Relaxed structures from a DFT study of these cases:
- a 2-atom Bi cluster on θ-TaN(0001), with a full layer of NH in the places of the next N
- a single Bi adatom on θ-TaN(0001), with a full layer of NH in the places of the next N
- a 3-atom Bi cluster on θ-TaN(0001), with a full layer of NH in the places of the next N
- a 4-atom Bi cluster on θ-TaN(0001), with a full layer of NH in the places of the next N

They can include metastable forms and reference structures, such as a clean host or a free molecule. Learned potentials proposed many of the starting structures, and made any amorphous part.

A slab (Bi3H12N48Ta48), relaxed in PBEsol with the first 36 atoms held:
111
Lattice="10.1499 0 0 -5.0749 8.79 0 0 0 29.4" pbc="T T F"
Ta 0 0 2
Ta 5.075 0 2
Ta 2.537 1.465 2
Ta 7.612 1.465 2
Ta 0 2.93 2
Ta 5.075 2.93 2
Ta -2.538 4.395 2
Ta 2.537 4.395 2
Ta 0 5.86 2
Ta 5.075 5.86 2
Ta -2.538 7.325 2
Ta 2.537 7.325 2
N 3.383 0 3.44
N 8.458 0 3.44
N 0.846 1.465 3.44
N 5.921 1.465 3.44
N -1.692 2.93 3.44
N 3.383 2.93 3.44
N 0.846 4.395 3.44
N 5.921 4.395 3.44
N -1.692 5.86 3.44
N 3.383 5.86 3.44
N -4.229 7.325 3.44
N 0.846 7.325 3.44
Ta 0 0 4.88
Ta 5.075 0 4.88
Ta 2.537 1.465 4.88
Ta 7.612 1.465 4.88
Ta 0 2.93 4.88
Ta 5.075 2.93 4.88
Ta -2.538 4.395 4.88
Ta 2.537 4.395 4.88
Ta 0 5.86 4.88
Ta 5.075 5.86 4.88
Ta -2.538 7.325 4.88
Ta 2.537 7.325 4.88
N 3.383 -0.001 6.308
N 8.458 0 6.309
N 0.845 1.465 6.308
N 5.921 1.465 6.308
N -1.692 2.93 6.308
N 3.383 2.931 6.307
N 0.845 4.396 6.308
N 5.921 4.396 6.308
N -1.692 5.86 6.309
N 3.383 5.861 6.308
N -4.229 7.325 6.308
N 0.846 7.325 6.308
Ta -0.001 0 7.758
Ta 5.075 -0.001 7.758
Ta 2.537 1.465 7.756
Ta 7.612 1.465 7.759
Ta -0.001 2.93 7.758
Ta 5.075 2.931 7.757
Ta -2.538 4.395 7.76
Ta 2.538 4.396 7.757
Ta 0 5.86 7.759
Ta 5.075 5.861 7.759
Ta -2.537 7.324 7.758
Ta 2.537 7.325 7.76
N 3.383 0.002 9.154
N 8.459 0.001 9.159
N 0.847 1.466 9.154
N 5.919 1.466 9.153
N -1.692 2.931 9.158
N 3.383 2.93 9.151
N 0.847 4.394 9.153
N 5.921 4.396 9.157
N -1.691 5.861 9.159
N 3.384 5.86 9.157
N -4.228 7.328 9.155
N 0.847 7.325 9.158
Ta 0.002 0 10.615
Ta 5.075 0.003 10.613
Ta 2.537 1.465 10.609
Ta 7.613 1.467 10.619
Ta 0.002 2.931 10.613
Ta 5.074 2.928 10.609
Ta -2.539 4.397 10.617
Ta 2.535 4.393 10.609
Ta 0.001 5.862 10.619
Ta 5.075 5.86 10.617
Ta -2.539 7.327 10.615
Ta 2.539 7.325 10.617
N 3.388 0 11.835
N 8.46 0.003 11.843
N 0.843 1.469 11.835
N 5.925 1.467 11.838
N -1.691 2.933 11.843
N 3.385 2.935 11.829
N 0.844 4.399 11.838
N 5.918 4.395 11.842
N -1.69 5.863 11.843
N 3.384 5.858 11.842
N -4.229 7.325 11.842
N 0.847 7.328 11.843
H 3.393 0.029 12.866
H 8.471 0.015 12.864
H 0.866 1.488 12.865
H 5.88 1.478 12.866
H -1.672 2.929 12.864
H 3.389 2.942 12.862
H 0.874 4.363 12.867
H 5.896 4.375 12.863
H 3.379 5.83 12.863
H -1.685 5.878 12.864
H 0.835 7.342 12.864
H -4.212 7.351 12.866
Bi 1.821 0.115 15.335
Bi 4.288 1.633 15.287
Bi 1.709 3.008 15.279

A slab (Bi3H12N48Ta48, net moment 0.3 μB), relaxed in PBEsol with the first 36 atoms held:
111
Lattice="10.1499 0 0 -5.0749 8.79 0 0 0 29.4" pbc="T T F"
Ta 0 0 2
Ta 5.075 0 2
Ta 2.537 1.465 2
Ta 7.612 1.465 2
Ta 0 2.93 2
Ta 5.075 2.93 2
Ta -2.538 4.395 2
Ta 2.537 4.395 2
Ta 0 5.86 2
Ta 5.075 5.86 2
Ta -2.538 7.325 2
Ta 2.537 7.325 2
N 3.383 0 3.44
N 8.458 0 3.44
N 0.846 1.465 3.44
N 5.921 1.465 3.44
N -1.692 2.93 3.44
N 3.383 2.93 3.44
N 0.846 4.395 3.44
N 5.921 4.395 3.44
N -1.692 5.86 3.44
N 3.383 5.86 3.44
N -4.229 7.325 3.44
N 0.846 7.325 3.44
Ta 0 0 4.88
Ta 5.075 0 4.88
Ta 2.537 1.465 4.88
Ta 7.612 1.465 4.88
Ta 0 2.93 4.88
Ta 5.075 2.93 4.88
Ta -2.538 4.395 4.88
Ta 2.537 4.395 4.88
Ta 0 5.86 4.88
Ta 5.075 5.86 4.88
Ta -2.538 7.325 4.88
Ta 2.537 7.325 4.88
N 8.457 0 6.309
N 0.844 1.465 6.307
N 5.921 1.465 6.308
N 3.384 2.931 6.307
N 8.457 2.93 6.309
N 0.845 4.396 6.308
N 5.921 4.396 6.309
N -1.692 5.859 6.309
N 3.383 5.861 6.309
N -4.23 7.324 6.309
N 0.846 7.324 6.309
N -1.691 8.789 6.307
Ta 5.075 -0.001 7.757
Ta 10.149 0 7.757
Ta 2.537 1.465 7.755
Ta 7.612 1.465 7.759
Ta -0.001 2.93 7.757
Ta 5.075 2.931 7.757
Ta -2.538 4.395 7.759
Ta 2.538 4.396 7.757
Ta 0 5.86 7.759
Ta 5.075 5.86 7.759
Ta -2.537 7.324 7.757
Ta 2.537 7.325 7.759
N 3.383 0.001 9.154
N 8.459 -0.001 9.159
N 0.846 1.465 9.154
N 5.918 1.465 9.153
N -1.691 2.93 9.159
N 3.382 2.929 9.154
N 0.847 4.393 9.153
N 5.921 4.394 9.159
N -1.693 5.86 9.159
N 3.382 5.86 9.159
N -4.228 7.327 9.154
N 0.846 7.326 9.159
Ta 5.075 0.005 10.612
Ta 2.537 1.465 10.607
Ta 7.616 1.465 10.62
Ta 0.003 2.932 10.611
Ta 5.075 2.926 10.611
Ta -2.538 4.395 10.618
Ta 2.533 4.393 10.611
Ta -0.002 5.864 10.62
Ta 5.073 5.857 10.619
Ta -2.542 7.327 10.612
Ta 2.537 7.325 10.618
Ta -5.071 8.787 10.612
N 8.46 0.001 11.845
N 0.84 1.466 11.832
N 5.927 1.466 11.84
N -1.69 2.929 11.844
N 3.386 2.935 11.831
N 0.842 4.4 11.84
N 5.919 4.394 11.844
N -1.692 5.862 11.845
N 3.383 5.858 11.844
N 0.844 7.326 11.844
N 5.918 7.319 11.841
N -1.689 8.786 11.832
H 8.477 0.009 12.866
H 0.842 1.466 12.866
H 5.888 1.467 12.869
H -1.671 2.92 12.865
H 3.386 2.935 12.866
H 0.86 4.365 12.869
H 5.902 4.381 12.865
H 3.38 5.836 12.865
H -1.694 5.881 12.866
H -4.216 7.345 12.869
H 0.826 7.338 12.865
H -1.688 8.789 12.866
Bi 1.743 0.009 15.239
Bi 4.222 1.518 15.225
Bi 1.668 2.91 15.223

A slab (Bi3H12N48Ta48, net moment 0.3 μB), relaxed in PBEsol with the first 36 atoms held:
111
Lattice="10.1499 0 0 -5.0749 8.79 0 0 0 29.4" pbc="T T F"
Ta 0 0 2
Ta 5.075 0 2
Ta 2.537 1.465 2
Ta 7.612 1.465 2
Ta 0 2.93 2
Ta 5.075 2.93 2
Ta -2.538 4.395 2
Ta 2.537 4.395 2
Ta 0 5.86 2
Ta 5.075 5.86 2
Ta -2.538 7.325 2
Ta 2.537 7.325 2
N 3.383 0 3.44
N 8.458 0 3.44
N 0.846 1.465 3.44
N 5.921 1.465 3.44
N -1.692 2.93 3.44
N 3.383 2.93 3.44
N 0.846 4.395 3.44
N 5.921 4.395 3.44
N -1.692 5.86 3.44
N 3.383 5.86 3.44
N -4.229 7.325 3.44
N 0.846 7.325 3.44
Ta 0 0 4.88
Ta 5.075 0 4.88
Ta 2.537 1.465 4.88
Ta 7.612 1.465 4.88
Ta 0 2.93 4.88
Ta 5.075 2.93 4.88
Ta -2.538 4.395 4.88
Ta 2.537 4.395 4.88
Ta 0 5.86 4.88
Ta 5.075 5.86 4.88
Ta -2.538 7.325 4.88
Ta 2.537 7.325 4.88
N 3.384 0.001 6.307
N 8.457 0 6.309
N 0.845 1.466 6.308
N 5.921 1.466 6.309
N -1.692 2.929 6.309
N 3.383 2.931 6.309
N 0.846 4.394 6.309
N 5.92 4.395 6.308
N -1.691 5.859 6.308
N 3.382 5.86 6.309
N 0.846 7.325 6.309
N 5.919 7.325 6.307
Ta 5.075 0.001 7.757
Ta 10.149 0 7.757
Ta 2.538 1.466 7.757
Ta 7.612 1.465 7.76
Ta 0 2.93 7.759
Ta 5.075 2.931 7.759
Ta -2.537 4.394 7.757
Ta 2.537 4.395 7.76
Ta 0 5.859 7.757
Ta 5.074 5.86 7.757
Ta -2.538 7.325 7.756
Ta 2.537 7.325 7.759
N 3.383 -0.001 9.155
N 8.459 0 9.159
N 0.847 1.463 9.154
N 5.92 1.464 9.159
N -1.692 2.93 9.159
N 3.382 2.93 9.159
N 0.846 4.396 9.159
N 5.922 4.397 9.154
N -1.692 5.861 9.155
N 3.384 5.86 9.159
N -4.229 7.325 9.155
N 0.844 7.325 9.154
Ta 0.003 0.002 10.612
Ta 2.534 1.463 10.612
Ta 7.612 1.465 10.618
Ta -0.002 2.933 10.62
Ta 5.073 2.927 10.62
Ta 2.537 4.395 10.618
Ta 7.608 4.397 10.612
Ta 0 5.864 10.613
Ta 5.078 5.858 10.612
Ta -2.537 7.325 10.608
Ta 2.541 7.325 10.62
Ta 0 8.786 10.613
N 3.385 0.005 11.832
N 0.843 1.47 11.841
N 5.919 1.464 11.845
N -1.692 2.932 11.845
N 3.383 2.928 11.845
N 0.844 4.396 11.845
N 5.917 4.39 11.841
N -1.69 5.855 11.832
N 3.385 5.861 11.845
N 0.852 7.325 11.841
N 5.916 7.325 11.832
N 3.385 8.789 11.844
H 3.378 0.006 12.866
H 0.863 1.436 12.869
H 5.903 1.454 12.866
H 3.38 2.907 12.865
H -1.695 2.952 12.865
H 0.828 4.406 12.866
H 5.937 4.423 12.869
H -1.697 5.854 12.866
H 3.405 5.869 12.865
H 0.821 7.325 12.869
H 5.917 7.325 12.866
H 3.405 8.781 12.865
Bi -3.391 5.875 15.239
Bi -0.876 7.321 15.237
Bi -3.381 8.785 15.239

A slab (Bi3H12N48Ta48, net moment 0.9 μB), relaxed in PBEsol with the first 36 atoms held:
111
Lattice="10.1499 0 0 -5.0749 8.79 0 0 0 29.4" pbc="T T F"
Ta 0 0 2
Ta 5.075 0 2
Ta 2.537 1.465 2
Ta 7.612 1.465 2
Ta 0 2.93 2
Ta 5.075 2.93 2
Ta -2.538 4.395 2
Ta 2.537 4.395 2
Ta 0 5.86 2
Ta 5.075 5.86 2
Ta -2.538 7.325 2
Ta 2.537 7.325 2
N 3.383 0 3.44
N 8.458 0 3.44
N 0.846 1.465 3.44
N 5.921 1.465 3.44
N -1.692 2.93 3.44
N 3.383 2.93 3.44
N 0.846 4.395 3.44
N 5.921 4.395 3.44
N -1.692 5.86 3.44
N 3.383 5.86 3.44
N -4.229 7.325 3.44
N 0.846 7.325 3.44
Ta 0 0 4.88
Ta 5.075 0 4.88
Ta 2.537 1.465 4.88
Ta 7.612 1.465 4.88
Ta 0 2.93 4.88
Ta 5.075 2.93 4.88
Ta -2.538 4.395 4.88
Ta 2.537 4.395 4.88
Ta 0 5.86 4.88
Ta 5.075 5.86 4.88
Ta -2.538 7.325 4.88
Ta 2.537 7.325 4.88
N 3.383 0 6.308
N 8.458 0 6.308
N 0.846 1.465 6.308
N 5.92 1.465 6.308
N -1.692 2.93 6.308
N 3.383 2.93 6.308
N 0.845 4.395 6.308
N 5.921 4.395 6.308
N -1.692 5.86 6.308
N 3.383 5.86 6.308
N -4.229 7.325 6.308
N 0.845 7.325 6.308
Ta 0 0 7.757
Ta 5.075 0 7.758
Ta 2.537 1.465 7.758
Ta 7.612 1.465 7.758
Ta 0 2.93 7.758
Ta 5.075 2.93 7.758
Ta -2.538 4.395 7.758
Ta 2.537 4.395 7.758
Ta 0 5.86 7.758
Ta 5.075 5.86 7.757
Ta -2.538 7.325 7.757
Ta 2.537 7.325 7.757
N 3.384 0 9.156
N 8.459 0 9.155
N 0.845 1.464 9.156
N 5.92 1.465 9.158
N -1.691 2.929 9.156
N 3.384 2.931 9.156
N 0.845 4.395 9.158
N 5.92 4.396 9.156
N -1.691 5.86 9.156
N 3.384 5.86 9.155
N 0.845 7.325 9.157
N 5.919 7.325 9.155
Ta 5.075 -0.001 10.615
Ta 10.148 0 10.612
Ta 2.538 1.464 10.611
Ta 7.612 1.465 10.613
Ta -0.001 2.929 10.616
Ta 5.074 2.93 10.616
Ta -2.537 4.396 10.611
Ta 2.537 4.395 10.613
Ta 0 5.86 10.615
Ta 5.073 5.86 10.612
Ta -2.537 7.325 10.609
Ta 2.539 7.325 10.611
N 3.381 0.001 11.841
N 8.452 0.001 11.839
N 0.851 1.468 11.841
N 5.921 1.465 11.844
N 3.38 2.929 11.843
N 8.455 2.931 11.843
N 0.846 4.396 11.844
N 5.926 4.393 11.841
N -1.694 5.86 11.841
N 3.377 5.86 11.839
N -4.222 7.325 11.832
N 0.847 7.326 11.843
H 0.864 1.448 12.866
H 5.927 1.467 12.864
H 3.377 2.936 12.863
H 8.452 2.928 12.863
H 0.852 4.397 12.864
H 5.939 4.416 12.866
H -1.715 5.867 12.863
H 3.382 5.88 12.867
H 0.861 7.327 12.864
H 5.911 7.327 12.861
H -1.715 8.787 12.863
H 3.381 8.774 12.867
Bi 10.052 0.011 15.233
Bi 4.989 5.854 15.233
Bi 5.22 7.328 17.696

A slab (Bi3H12N48Ta48, net moment 0.3 μB), relaxed in PBEsol with the first 36 atoms held:
111
Lattice="10.1499 0 0 -5.0749 8.79 0 0 0 29.4" pbc="T T F"
Ta 0 0 2
Ta 5.075 0 2
Ta 2.537 1.465 2
Ta 7.612 1.465 2
Ta 0 2.93 2
Ta 5.075 2.93 2
Ta -2.538 4.395 2
Ta 2.537 4.395 2
Ta 0 5.86 2
Ta 5.075 5.86 2
Ta -2.538 7.325 2
Ta 2.537 7.325 2
N 3.383 0 3.44
N 8.458 0 3.44
N 0.846 1.465 3.44
N 5.921 1.465 3.44
N -1.692 2.93 3.44
N 3.383 2.93 3.44
N 0.846 4.395 3.44
N 5.921 4.395 3.44
N -1.692 5.86 3.44
N 3.383 5.86 3.44
N -4.229 7.325 3.44
N 0.846 7.325 3.44
Ta 0 0 4.88
Ta 5.075 0 4.88
Ta 2.537 1.465 4.88
Ta 7.612 1.465 4.88
Ta 0 2.93 4.88
Ta 5.075 2.93 4.88
Ta -2.538 4.395 4.88
Ta 2.537 4.395 4.88
Ta 0 5.86 4.88
Ta 5.075 5.86 4.88
Ta -2.538 7.325 4.88
Ta 2.537 7.325 4.88
N 3.382 0 6.307
N 8.459 0 6.308
N 0.845 1.465 6.309
N 5.921 1.466 6.307
N -1.691 2.931 6.309
N 3.383 2.931 6.308
N 0.846 4.394 6.309
N 5.921 4.396 6.309
N -1.692 5.859 6.308
N 3.384 5.859 6.308
N 0.846 7.324 6.307
N 5.92 7.325 6.309
Ta -0.001 0 7.759
Ta 5.075 0 7.756
Ta 2.537 1.465 7.757
Ta 7.613 1.465 7.757
Ta 0 2.93 7.759
Ta 5.075 2.931 7.757
Ta -2.538 4.395 7.759
Ta 2.537 4.395 7.759
Ta 0 5.859 7.757
Ta 5.075 5.86 7.759
Ta -2.538 7.325 7.757
Ta 2.538 7.324 7.757
N 3.384 0 9.154
N 8.456 0 9.154
N 0.846 1.465 9.159
N 5.92 1.464 9.154
N -1.692 2.929 9.159
N 3.384 2.928 9.154
N 0.845 4.395 9.159
N 5.92 4.395 9.158
N -1.691 5.862 9.154
N 3.383 5.861 9.159
N -4.229 7.325 9.158
N 0.845 7.326 9.154
Ta 0.003 0 10.62
Ta 5.074 0 10.607
Ta 2.541 1.467 10.612
Ta 7.612 1.461 10.612
Ta 0 2.93 10.617
Ta 5.072 2.928 10.611
Ta 2.535 4.397 10.62
Ta 7.611 4.392 10.62
Ta -0.004 5.862 10.612
Ta 5.075 5.86 10.617
Ta -2.534 7.324 10.611
Ta 2.537 7.329 10.611
N 3.378 0 11.832
N 0.847 1.464 11.844
N 5.923 1.47 11.832
N 3.382 2.935 11.84
N 8.457 2.929 11.844
N 0.846 4.396 11.844
N 5.921 4.394 11.844
N -1.696 5.856 11.84
N 3.382 5.86 11.844
N -4.229 7.326 11.844
N 0.848 7.321 11.832
N 3.388 8.789 11.841
H 3.384 0 12.866
H 0.867 1.456 12.865
H 5.919 1.465 12.866
H 3.405 2.902 12.868
H 8.44 2.917 12.865
H 0.843 4.418 12.865
H 5.918 4.375 12.865
H -1.678 5.892 12.868
H 3.366 5.873 12.865
H -4.208 7.333 12.865
H 0.844 7.326 12.865
H 3.348 8.786 12.868
Bi 4.3 1.487 15.272
Bi -0.897 7.374 15.263
Bi 1.676 8.713 15.261

A slab (Bi3H12N48Ta48, net moment 6.3 μB), relaxed in r2SCAN+rVV10 with the first 36 atoms held:
111
Lattice="10.1499 0 0 -5.0749 8.79 0 0 0 29.4" pbc="T T F"
Ta 0 0 2
Ta 5.075 0 2
Ta 2.537 1.465 2
Ta 7.612 1.465 2
Ta 0 2.93 2
Ta 5.075 2.93 2
Ta -2.538 4.395 2
Ta 2.537 4.395 2
Ta 0 5.86 2
Ta 5.075 5.86 2
Ta -2.538 7.325 2
Ta 2.537 7.325 2
N 3.383 0 3.44
N 8.458 0 3.44
N 0.846 1.465 3.44
N 5.921 1.465 3.44
N -1.692 2.93 3.44
N 3.383 2.93 3.44
N 0.846 4.395 3.44
N 5.921 4.395 3.44
N -1.692 5.86 3.44
N 3.383 5.86 3.44
N -4.229 7.325 3.44
N 0.846 7.325 3.44
Ta 0 0 4.88
Ta 5.075 0 4.88
Ta 2.537 1.465 4.88
Ta 7.612 1.465 4.88
Ta 0 2.93 4.88
Ta 5.075 2.93 4.88
Ta -2.538 4.395 4.88
Ta 2.537 4.395 4.88
Ta 0 5.86 4.88
Ta 5.075 5.86 4.88
Ta -2.538 7.325 4.88
Ta 2.537 7.325 4.88
N 3.383 0 6.314
N 8.457 0 6.316
N 0.845 1.466 6.314
N 5.921 1.465 6.315
N -1.692 2.929 6.315
N 3.383 2.931 6.316
N 0.846 4.395 6.315
N 5.92 4.395 6.315
N -1.692 5.86 6.315
N 3.383 5.86 6.315
N -4.23 7.325 6.314
N 0.846 7.325 6.315
Ta -0.001 0 7.768
Ta 5.075 0 7.769
Ta 2.537 1.465 7.768
Ta 7.612 1.465 7.771
Ta -0.001 2.93 7.771
Ta 5.075 2.93 7.77
Ta -2.538 4.395 7.768
Ta 2.537 4.395 7.771
Ta 0 5.859 7.769
Ta 5.075 5.86 7.769
Ta -2.538 7.325 7.768
Ta 2.537 7.325 7.77
N 3.388 0 9.171
N 8.458 0.001 9.173
N 0.843 1.47 9.172
N 5.918 1.458 9.175
N -1.687 2.93 9.175
N 3.383 2.93 9.173
N 0.843 4.39 9.175
N 5.918 4.4 9.172
N -1.691 5.86 9.167
N 3.39 5.859 9.175
N 0.842 7.329 9.171
N 5.918 7.321 9.171
Ta 10.136 0.004 10.635
Ta 2.539 1.476 10.634
Ta 7.62 1.45 10.641
Ta -0.003 2.934 10.645
Ta 5.06 2.929 10.64
Ta -2.53 4.409 10.636
Ta 2.547 4.382 10.641
Ta -0.017 5.86 10.637
Ta 5.079 5.857 10.641
Ta -2.531 7.312 10.633
Ta 2.545 7.337 10.64
Ta 0.002 8.783 10.641
N 3.372 0.005 11.853
N 0.849 1.457 11.859
N 5.922 1.476 11.867
N 3.384 2.926 11.866
N 8.441 2.93 11.868
N 0.854 4.408 11.868
N 5.924 4.38 11.861
N -1.692 5.86 11.855
N 3.373 5.863 11.868
N -4.227 7.339 11.857
N 0.858 7.312 11.864
N 3.385 8.787 11.867
H 3.339 0.018 12.872
H 0.878 1.41 12.875
H 5.914 1.486 12.88
H 3.38 2.902 12.878
H 8.42 2.947 12.881
H 0.853 4.433 12.881
H 5.938 4.378 12.877
H -1.707 5.865 12.873
H 3.372 5.872 12.882
H 0.861 7.299 12.88
H -4.218 7.367 12.877
H 3.408 8.778 12.879
Bi -3.372 5.881 15.405
Bi -0.919 7.363 15.358
Bi 1.666 0.068 15.46

A slab (Bi3H12N48Ta48, net moment 1 μB), relaxed in RPBE with the first 36 atoms held:
111
Lattice="10.1499 0 0 -5.0749 8.79 0 0 0 29.4" pbc="T T F"
Ta 0 0 2
Ta 5.075 0 2
Ta 2.537 1.465 2
Ta 7.612 1.465 2
Ta 0 2.93 2
Ta 5.075 2.93 2
Ta -2.538 4.395 2
Ta 2.537 4.395 2
Ta 0 5.86 2
Ta 5.075 5.86 2
Ta -2.538 7.325 2
Ta 2.537 7.325 2
N 3.383 0 3.44
N 8.458 0 3.44
N 0.846 1.465 3.44
N 5.921 1.465 3.44
N -1.692 2.93 3.44
N 3.383 2.93 3.44
N 0.846 4.395 3.44
N 5.921 4.395 3.44
N -1.692 5.86 3.44
N 3.383 5.86 3.44
N -4.229 7.325 3.44
N 0.846 7.325 3.44
Ta 0 0 4.88
Ta 5.075 0 4.88
Ta 2.537 1.465 4.88
Ta 7.612 1.465 4.88
Ta 0 2.93 4.88
Ta 5.075 2.93 4.88
Ta -2.538 4.395 4.88
Ta 2.537 4.395 4.88
Ta 0 5.86 4.88
Ta 5.075 5.86 4.88
Ta -2.538 7.325 4.88
Ta 2.537 7.325 4.88
N 3.383 0 6.335
N 8.458 0 6.335
N 0.846 1.465 6.335
N 5.921 1.465 6.335
N -1.692 2.93 6.335
N 3.383 2.93 6.335
N 0.846 4.395 6.336
N 5.92 4.395 6.335
N -1.692 5.86 6.335
N 3.383 5.86 6.335
N -4.23 7.325 6.335
N 0.846 7.325 6.335
Ta -0.001 0 7.814
Ta 5.075 0 7.814
Ta 2.537 1.465 7.814
Ta 7.612 1.465 7.815
Ta 0 2.93 7.814
Ta 5.075 2.93 7.815
Ta -2.538 4.395 7.814
Ta 2.537 4.395 7.815
Ta 0 5.86 7.814
Ta 5.074 5.86 7.814
Ta -2.538 7.325 7.814
Ta 2.537 7.325 7.814
N 3.383 0 9.239
N 8.459 -0.001 9.24
N 0.846 1.464 9.24
N 5.92 1.465 9.24
N -1.692 2.931 9.24
N 3.384 2.929 9.24
N 0.845 4.395 9.24
N 5.921 4.396 9.24
N -1.692 5.86 9.239
N 3.383 5.861 9.24
N -4.23 7.325 9.239
N 0.845 7.325 9.24
Ta 0 0 10.725
Ta 5.075 0 10.725
Ta 2.537 1.465 10.725
Ta 7.612 1.465 10.726
Ta 0 2.929 10.727
Ta 5.075 2.931 10.728
Ta -2.538 4.395 10.725
Ta 2.537 4.395 10.726
Ta 0 5.86 10.725
Ta 5.075 5.86 10.725
Ta -2.538 7.325 10.72
Ta 2.536 7.325 10.727
N 3.383 0 11.976
N 8.457 0.001 11.982
N 0.845 1.465 11.98
N 5.921 1.465 11.982
N -1.692 2.929 11.981
N 3.383 2.931 11.982
N 0.846 4.395 11.982
N 5.92 4.396 11.981
N -1.692 5.86 11.977
N 3.383 5.86 11.982
N -4.229 7.325 11.977
N 0.846 7.325 11.981
H 0.854 1.45 13
H 5.912 1.46 12.999
H -1.692 2.941 12.999
H 3.382 2.919 12.999
H 0.837 4.4 12.999
H 5.929 4.41 13
H -1.699 5.87 12.996
H 3.393 5.865 13
H -4.218 7.325 12.996
H 0.831 7.325 13
H -1.699 8.781 12.996
H 3.393 8.785 13
Bi 1.679 0.025 16.35
Bi 6.745 5.85 16.35
Bi -0.857 7.323 16.352

A slab (Bi3H12N48Ta48, net moment 1.9 μB), relaxed in r2SCAN+rVV10 with the first 36 atoms held:
111
Lattice="10.1499 0 0 -5.0749 8.79 0 0 0 29.4" pbc="T T F"
Ta 0 0 2
Ta 5.075 0 2
Ta 2.537 1.465 2
Ta 7.612 1.465 2
Ta 0 2.93 2
Ta 5.075 2.93 2
Ta -2.538 4.395 2
Ta 2.537 4.395 2
Ta 0 5.86 2
Ta 5.075 5.86 2
Ta -2.538 7.325 2
Ta 2.537 7.325 2
N 3.383 0 3.44
N 8.458 0 3.44
N 0.846 1.465 3.44
N 5.921 1.465 3.44
N -1.692 2.93 3.44
N 3.383 2.93 3.44
N 0.846 4.395 3.44
N 5.921 4.395 3.44
N -1.692 5.86 3.44
N 3.383 5.86 3.44
N -4.229 7.325 3.44
N 0.846 7.325 3.44
Ta 0 0 4.88
Ta 5.075 0 4.88
Ta 2.537 1.465 4.88
Ta 7.612 1.465 4.88
Ta 0 2.93 4.88
Ta 5.075 2.93 4.88
Ta -2.538 4.395 4.88
Ta 2.537 4.395 4.88
Ta 0 5.86 4.88
Ta 5.075 5.86 4.88
Ta -2.538 7.325 4.88
Ta 2.537 7.325 4.88
N 3.383 0 6.314
N 8.458 0 6.315
N 0.846 1.465 6.314
N 5.921 1.465 6.315
N -1.692 2.93 6.314
N 3.383 2.93 6.316
N 0.846 4.395 6.314
N 5.921 4.395 6.314
N -1.692 5.86 6.316
N 3.383 5.86 6.314
N -4.229 7.325 6.314
N 0.846 7.325 6.314
Ta 0 0 7.769
Ta 5.075 0 7.771
Ta 2.537 1.465 7.769
Ta 7.612 1.465 7.769
Ta 0 2.93 7.77
Ta 5.075 2.93 7.77
Ta -2.538 4.395 7.769
Ta 2.537 4.395 7.769
Ta 0 5.86 7.77
Ta 5.075 5.86 7.769
Ta -2.538 7.325 7.769
Ta 2.537 7.325 7.769
N 3.389 0 9.173
N 8.459 0 9.17
N 0.842 1.47 9.173
N 5.917 1.46 9.174
N -1.685 2.929 9.173
N 3.384 2.93 9.171
N 0.842 4.39 9.174
N 5.917 4.401 9.173
N -1.691 5.86 9.171
N 3.39 5.86 9.172
N 0.842 7.33 9.174
N 5.916 7.319 9.171
Ta 5.073 0 10.644
Ta 10.133 0 10.637
Ta 2.546 1.477 10.635
Ta 7.62 1.452 10.637
Ta -0.002 2.93 10.644
Ta 5.059 2.93 10.639
Ta -2.529 4.409 10.635
Ta 2.545 4.381 10.636
Ta -0.016 5.86 10.64
Ta 5.073 5.86 10.641
Ta -2.53 7.312 10.633
Ta 2.545 7.338 10.634
N 3.366 0.001 11.866
N 8.451 -0.001 11.861
N 0.856 1.455 11.863
N 5.928 1.477 11.868
N 3.381 2.93 11.867
N 8.441 2.93 11.867
N 0.854 4.407 11.868
N 5.931 4.38 11.863
N -1.695 5.86 11.866
N 3.362 5.861 11.86
N -4.217 7.338 11.855
N 0.853 7.314 11.867
H 0.88 1.43 12.877
H 5.943 1.493 12.881
H 3.378 2.933 12.879
H 8.419 2.926 12.879
H 0.868 4.423 12.881
H 5.956 4.37 12.877
H -1.714 5.866 12.878
H 3.338 5.88 12.875
H 0.876 7.299 12.88
H -4.219 7.357 12.871
H -1.745 8.784 12.878
H 3.375 8.77 12.876
Bi 5.027 5.838 15.336
Bi 10.089 0.047 15.351
Bi 5.251 7.323 17.784
